crystal; space group; system; theory; remark; energy of formation [eV]
InGa4AsSb4; Cm; neutral As-on-Sb antisite (site 3 of 4), 30-atom cell, from the pure elements; DFT-HSE06; doubtful: it includes the strain energy of another functional's geometry; -0.28
MgSc3Pt2; Pmc21; neutral Mg-on-Pt antisite (next to 4 Mg and 5 Sc), 24-atom cell, from the pure elements; optB88-vdW; doubtful: it includes the strain energy of another functional's geometry; 3.63
monoclinic Cd5 Hg1 Se5 Te1; Cm; neutral V_{Se} (site 5 of 5), vs. pure elements, 36 atoms/cell; DFT (LDA); doubtful: it includes the strain energy of another functional's geometry; 2.27
tetragonal Ge1 Mn2 Ni1; P4/mmm; neutral H_{i}, vs. pure elements, 32 atoms/cell; DFT-PBEsol; -; -0.52
monoclinic Cu6 Ga6 Zr1; C2/m; neutral V_{Ga} (site 3 of 3), vs. pure elements, 26 atoms/cell; DFT-HSE06; doubtful: it includes the strain energy of another functional's geometry; 1.74
tetragonal Co2 Ge2 Pd1 Pt1; P4mm; neutral Co_{Pt}, vs. pure elements, 24 atoms/cell; r2SCAN+rVV10; -; 0.84
tetragonal Nb2 Pd1 Zr2; I4/mmm; neutral Zr_{Pd}, vs. pure elements, 25 atoms/cell; mBEEF; doubtful: it includes the strain energy of another functional's geometry; 2.51
orthorhombic Al1 Y4 Zn3; Pmmm; neutral V_{Y} (next to 2 Al and 6 Zn), vs. pure elements, 32 atoms/cell; DFT-HSE06; doubtful: it includes the strain energy of another functional's geometry; 2.00
Cd7S6Se; R3m; neutral S vacancy (site 4 of 6), 42-atom cell, from the pure elements; DFT-r2SCAN; -; 3.10
tetragonal Pt8 Te1; I4/mmm; neutral V_{Pt} (next to 11 Pt and 1 Te), Pt-rich environment, 27 atoms per supercell; PET-OMat-S (machine-learned potential); -; 0.59
tetragonal Mo1 Ni2 Pt1; I4/mmm; neutral V_{Mo}, vs. pure elements, 32 atoms/cell; optB88-vdW; doubtful: it includes the strain energy of another functional's geometry; 0.74
rhombohedral K2 O6 Sn1 Te1; R3; neutral K_{i}, vs. pure elements, 40 atoms/cell; rSCAN; doubtful: it includes the strain energy of another functional's geometry; 0.04
orthorhombic Cd3 Se8 Zn5; Pmm2; neutral V_{Zn} (site 1 of 5), vs. pure elements, 32 atoms/cell; DFT-PBEsol; -; 3.33
rhombohedral Hf3 N4 Zr1; R3m; neutral V_{Hf} (site 1 of 3), vs. pure elements, 32 atoms/cell; DFT-r2SCAN; -; 3.26
tetragonal N4 O1 Ti8; P-4m2; neutral V_{Ti} (next to 1 N and 2 O), vs. pure elements, 26 atoms/cell; revTPSS; doubtful: it includes the strain energy of another functional's geometry; 2.77
SrAg2BiF8; P-1; neutral Ag interstitial, 36-atom cell, from the pure elements; DFT-PBEsol; -; 0.73
triclinic As5 Ga6 In2 P3; P1; neutral In_{Ga} (site 3 of 6), vs. pure elements, 32 atoms/cell; SevenNet-l3i5 (machine-learned potential); -; 0.35
Y3Ni8Ag; Cm; neutral Ni vacancy (site 3 of 4), 36-atom cell, from the pure elements; DFT-r2SCAN; -; 1.78
hexagonal Bi2 Ga1 Zr6; P-62m; neutral Zr_{Bi}, vs. pure elements, 27 atoms/cell; r2SCAN+SOC; doubtful: it includes the strain energy of another functional's geometry; 3.10
MnGa2S3Te; P1; neutral S vacancy (site 2 of 3), 35-atom cell, from the pure elements; DFT-PBEsol; -; 2.63
orthorhombic Cd3 Hg4 Mg1 Te8; Pmm2; neutral F_{i}, vs. pure elements, 32 atoms/cell; DFT-r2SCAN; -; -1.88
monoclinic Cd2 S3 Se2 Zn3; Cm; neutral V_{Cd} (next to 1 S and 3 Se), vs. pure elements, 30 atoms/cell; DFT-r2SCAN; -; 3.19
YPdAs2; C2/m; neutral H interstitial, 32-atom cell, from the pure elements; PET-OMAD-S (machine-learned potential); -; 0.41
rhombohedral N1 V2 Zn1; R-3m; neutral v_{Zn}, vs. pure elements, 28 atoms/cell; DFT-HSE06; doubtful: it includes the strain energy of another functional's geometry; 2.02